When ordered CdS0.25Te0.75 (P-43m) is calculated with Stillinger-Weber (force field), the mean atomic volume is 31.5 Å3/atom.
When CB4Cl6O (R3m) is calculated with r2SCAN+D4 (remark: doubtful), the electron effective mass m* is 2.33 m_0.
We ran MACE-MPA-0 (machine-learned potential) on TiZr3Co4 (Pmmm) and found that its bulk modulus B_0 is 136 GPa.
When Cs2PbTe2 (Ibam) is calculated with PBEsol (remark: doubtful), the hole conductivity effective mass (directional harmonic mean) is 0.879 m_0.
When Ti2Cu3Ru (Cmmm) is calculated with r2SCAN, the D(E) averaged from about 0.2 eV below to about 0.2 eV above E_F is 0.824 states/eV per atom, the polycrystalline shear modulus in the Voigt-Reuss-Hill approximation is 55.76 GPa, the Young's modulus E in the Hill approximation is 150.4 GPa, the VRH Poisson's ratio is 0.348, the aggregate compressional wave velocity V_P is 5.465 km s⁻¹ and the v_t (polycrystal) is 2.637 km s⁻¹.
When Ca2Pd6Ga (C2/m) (-2% uniaxial strain along [100]) is calculated with r2SCAN, the computed band gap E_g is 0.00 eV.
When C4Br6 (C2/m) is calculated with LDA, the mean atomic volume is 25.5 Å3/atom.
When Mn3PtPd2 (P4/mmm) is calculated with LDA (remark: not the ground state), the D(E) averaged from about 0.2 eV below to about 0.2 eV above E_F is 0.609 states/eV per atom, the spin polarization near the Fermi level is -36.56 % and the maximum local spin moment is 3.692 μB.
When MnFeCoNi5 (P4/mmm) is calculated with EV93, the computed band gap E_g is 0.00 eV.
When Ga2AlSb3 (Cm) is calculated with mBJ, the hole conductivity effective mass (directional harmonic mean) is 0.141 m_0.
When Ti2FeIr2PdZnGa (I2_12_12_1) is calculated with PBEsol, the mean atomic volume is 13.6 Å3/atom.
We ran HSE06@PBE on scheelite-type BaWO4 (-0.75% equibiaxial strain in (001)) and found that its computed band gap E_g is 6.49 eV.
When Al5PtNi2 (I4/mmm) is calculated with HSEsol, the D(E) averaged from about 0.2 eV below to about 0.2 eV above E_F is 0.177 states/eV per atom.
When SnF4 (C2/c) is calculated with PET-OMat-S+D3(BJ) (machine-learned potential) (remark: without LO-TO splitting), the top zone-centre optical mode is 504 1/cm.
We ran HSE06 on Ca4Cu8SiGeAs6 (I-42m) and found that its mean atomic volume is 17.5 Å3/atom.
When Ca2CoAu3 (C2/m) is calculated with PBEsol, the D(E) averaged from about 0.4 eV below to about 0.4 eV above E_F is 0.876 states/eV per atom, the polycrystalline shear modulus in the Voigt-Reuss-Hill approximation is 33.69 GPa, the Young's modulus E in the Hill approximation is 90.40 GPa, the highest Γ-point phonon frequency of the simulation cell is 220.5 1/cm, the maximum local spin moment is 1.064 μB and the VRH Poisson's ratio is 0.342.
We ran r2SCAN+D3(BJ) on Mo2ReS4Se2 (Cm) (+0.75% equibiaxial strain in (001)) (remark: doubtful: the average over energy may be far from the value at the Fermi level itself, and can even change the other way) and found that its D(E) averaged from about 0.2 eV below to about 0.2 eV above E_F is 0.550 states/eV per atom.
When FrCsPtH2 (I4mm) is calculated with SCAN+rVV10, the mean atomic volume is 25.8 Å3/atom.
We ran HSE06 on LaSeI (Pnma) and found that its nearest-neighbor distance averaged over all atoms is 3.046 Å, its a-axis length is 8.012 Å and its b is 4.577 Å.
We ran PET-OMat-S (machine-learned potential) on MgAuZn2Ge (I4mm) and found that its ΔE_f is -0.19 eV per atom.
When CdS (P3m1) is calculated with HSE06 (remark: doubtful: it includes the strain energy of another functional's geometry), the ΔE_f is -0.74 eV per atom. When CdS (hexagonal, P63mc) is measured, the formation enthalpy is -161.9 kJ/mol, or -0.839 eV/atom.
We ran WC+SOC on Zn3Se2Te (I-4m2) ([100] axis strained uniaxially by +2%) and found that its hole conductivity effective mass (directional harmonic mean) is 0.142 m_0.
We ran r2SCAN on La2Ru2CPb2 (C2/m) (at 2 GPa) and found that its a-axis length is 11.93 Å, its b is 4.355 Å, its cell parameter along the c axis is 7.648 Å, its ρ is 9.524 g/cm3, its nearest-neighbor distance averaged over all atoms is 2.374 Å and its smallest first-neighbour distance of carbon is 1.854 Å.
We ran r2SCAN on AgCu2MnSe4 (Ama2) and found that its D(E) averaged from about 0.4 eV below to about 0.4 eV above E_F is 0.679 states/eV per atom, its spin polarization near the Fermi level is 25.64 %, its maximum local spin moment is 3.801 μB and its ΔE relative to the I-42m configuration is 12.71 meV per atom.
We ran HSE06 on CaNi2Al (P4/mmm) and found that its ΔE_f is -0.24 eV per atom.
We ran MACE-MPA-0 (machine-learned potential) on CeInOSe2 (P4/nmm) and found that its mean atomic volume is 22.4 Å3/atom.
We ran r2SCAN on Pb3Ge2Sn (I-4m2) (-2.25% equibiaxial strain in (001)) (remark: doubtful) and found that its cell parameter along the c axis is 20.52 Å.
When Sr2IrO4 (P2/m) is calculated with r2SCAN, the aggregate compressional wave velocity V_P is 4.916 km s⁻¹, the v_t (polycrystal) is 2.696 km s⁻¹ and the θ_D from the mean sound velocity is 349.2 K.
When Ba2VO4 (I4/mmm) is calculated with HSE06, the net magnetization is 0.14 μ_B/atom.
When ZrMn4In (F-43m) (moments at tetrahedral angles) is calculated with HSE06, the net magnetization is 0.00 μ_B/atom.
When MnCu3Zn4 (P4/mmm) (-1.5% equibiaxial strain in (100)) is calculated with r2SCAN, the D(E) averaged from about 0.2 eV below to about 0.2 eV above E_F is 0.303 states/eV per atom, the spin polarization near the Fermi level is -16.89 % and the maximum local spin moment is 3.734 μB.
We ran PBEsol on BaZn2Bi2 (I4/mmm) and found that its mean atomic volume is 27.4 Å3/atom.